amorphous Si3N4 with surface densities of 4.3 NH2 and 4.3 NH per nm², tetrakis(dimethylamido)hafnium adsorbed on a full inhibitor layer of butanoic acid (bound by nPrCOOH + NH2* → C4H7O2* + NH3; 4.3 per nm²), in-plane cell area 1.16 nm², pressure of the gas 10 Pa; transition-state theory on r2SCAN+rVV10 (remark: not checked against measurements; one patch of a glass that a learned potential made; the slab has a lower form; with estimated vibrations); log₁₀ of the equilibrium fractional surface coverage of the undissociated molecule at 250 °C, reactions excluded: -9.0
clean W(110) surface, bis(cyclopentadienyl)dimethylhafnium adsorbed on a full inhibitor layer of (dimethylamino)trimethylsilane (bound by SiMe3(NMe2) → SiC5H14N* + ½ H2; 2.0 per nm²), in-plane cell area 1.48 nm², pressure of the gas 10 Pa; transition-state theory on rev-vdW-DF2//r2SCAN+rVV10 (remark: not checked against measurements; with estimated vibrations); log₁₀ of the equilibrium fractional surface coverage of the undissociated molecule at 250 °C, reactions excluded: -9.3
amorphous SiO2 with 4.1 OH per 100 Å² of surface, (2,4-dimethylpentadienyl)(ethylcyclopentadienyl)ruthenium adsorbed on a full inhibitor layer of butylphosphonic acid (bound by BuPO3H2 + OH* → PC4H10O3* + H2O; 3.4 per nm²), less one molecule per cell,, in-plane cell area 1.45 nm², pressure of the gas 10 Pa; transition-state theory on rev-vdW-DF2//r2SCAN+rVV10 (remark: not checked against measurements; one patch of a glass that a learned potential made; the slab has a lower form; with estimated vibrations); log₁₀ of the equilibrium fractional surface coverage of the undissociated molecule at 250 °C, reactions excluded: -7.4
amorphous Al2O3 with 7.2 OH per 100 Å² of surface, Mo(CO)6 adsorbed on a full inhibitor layer of hexafluoroacetylacetone (enol) (bound by Hhfac + OH* → C5HO2F6* + H2O; 2.7 per nm²), less one molecule per cell,, in-plane cell area 1.11 nm², pressure of the gas 10 Pa; transition-state theory on rev-vdW-DF2//r2SCAN+rVV10 (remark: not checked against measurements; one patch of a glass that a learned potential made; the slab has a lower form; with estimated vibrations); log₁₀ of the equilibrium fractional surface coverage of the undissociated molecule at 250 °C, reactions excluded: -10.0
clean (100)-oriented TiN surface, HfCl4 adsorbed on a full inhibitor layer of aniline (bound by aniline → C6H6N* + ½ H2; 4.5 per nm²), in-plane cell area 1.78 nm², pressure of the gas 10 Pa; transition-state theory on rev-vdW-DF2//r2SCAN+rVV10 (remark: not checked against measurements; with estimated vibrations); log₁₀ of the equilibrium fractional surface coverage of the undissociated molecule at 250 °C, reactions excluded: -11.1
amorphous Si2N2O with 1.7 NH2, 3.4 OH and 3.4 NH per nm², tricarbonyl(trimethylenemethane)ruthenium adsorbed on a full inhibitor layer of (dimethylamino)trimethylsilane (bound by SiMe3(NMe2) + H* → SiC3H9* + C2H7N; 2.5 per nm²), less one molecule per cell,, 1.18 nm² cell, gas at 10 Pa; transition-state theory on HSE06-D3(BJ)//r2SCAN+rVV10 (remark: not checked against measurements; one patch of a glass that a learned potential made; the slab has a lower form; with estimated vibrations); log₁₀ of the equilibrium fractional surface coverage of the undissociated molecule at 250 °C, reactions excluded: -8.3
clean Ru(0001) surface, tetrakis(dimethylamido)hafnium adsorbed on a full inhibitor layer of N,N-dimethylaniline (bound by PhNMe2 → C8H10N* + ½ H2; 1.9 per nm²), in-plane cell area 1.57 nm², pressure of the gas 10 Pa; transition-state theory on optB88-vdW//r2SCAN+rVV10 (remark: not checked against measurements; with estimated vibrations); log₁₀ of the equilibrium fractional surface coverage of the undissociated molecule at 250 °C, reactions excluded: -6.0
amorphous HfO2 with 6.7 OH per 100 Å² of surface, isopropoxodimethylaluminium adsorbed, in-plane cell area 1.19 nm², pressure of the gas 10 Pa; transition-state theory on HSE06-D3(BJ)//r2SCAN+rVV10 (remark: not checked against measurements; includes a rearrangement of the surface; one patch of a glass that a learned potential made); log₁₀ of the equilibrium fractional surface coverage of the undissociated molecule at 250 °C, reactions excluded: 0.0
clean Mo(110) surface, tetrakis(dimethylamido)hafnium adsorbed on a full inhibitor layer of trimethoxy(propyl)silane (bound by Si(nPr)(OMe)3 → SiC5H13O2* + CH2O* + ½ H2; 2.0 per nm²), in-plane cell area 1.54 nm², pressure of the gas 10 Pa; transition-state theory on rev-vdW-DF2//r2SCAN+rVV10 (remark: not checked against measurements; with estimated vibrations); log₁₀ of the equilibrium fractional surface coverage of the undissociated molecule at 250 °C, reactions excluded: -9.8
amorphous Ta2O5 with 4.7 OH per nm², pyridine adsorbed, 1.27 nm² cell, gas at 10 Pa; transition-state theory on ωB97M-V//r2SCAN+rVV10 (remark: not checked against measurements; one patch of a glass that a learned potential made; the slab has a lower form); log₁₀ of the equilibrium fractional surface coverage of the undissociated molecule at 250 °C, reactions excluded: -0.1
bare C54 TiSi2(001) surface, Hf(NO3)4 adsorbed, in-plane cell area 1.57 nm², pressure of the gas 10 Pa; transition-state theory on rev-vdW-DF2//r2SCAN+rVV10 (remark: not checked against measurements; a lower, reacted state exists; a structure isn't fully relaxed; includes a rearrangement of the surface; its electronic state is in doubt; the slab has a lower form); log₁₀ of the equilibrium fractional surface coverage of the undissociated molecule at 250 °C, reactions excluded: 0.0